Compound, System, Functional, Remark, Result
gas-phase reaction Ir(CH2CHCHCH2)Cp → IrCp + CH2CHCHCH2, -, ωB97M-V//PBE0-D3(BJ) in PySCF, not checked against measurements, ΔH_298K of reaction 438.3 kJ/mol
the gas-phase reaction Pt(acac)2 + HF → PtF(acac) + Hacac, acac: acetylacetonato, r2SCAN-D4//PBE0-D3(BJ), not checked against measurements, ΔH_298K for the reaction 192.8 kJ/mol